SC16 GaAs (Pa3̄), P_As center, 1 in 16 by LDA (remark: doubtful: it includes the strain energy of another functional's geometry) → ΔE_sub -0.06 eV